{"compound": "α-cristobalite SiO2(101) with a single-silanol density of 4.9 nm⁻²", "system": "band of the bend of OH bonded to Hf and Si (the higher in wavenumber of 2 such; one mode per cell) at the reacting site after the step Ta-O-H* + HfCl4 → Ta-O-HfCl3* + HCl (earlier: TaCl5 binds at O-H and loses Cl as HCl, then H2O replaces the grafted group's Cl with OH, releasing HCl (four times)), simulation cell of 1.6 nm²", "method": "r²SCAN+rVV10", "remark": "such values missed their lab check in r2SCAN+rVV10; the product may have lower forms", "harmonic frequency [cm-1]": 1061}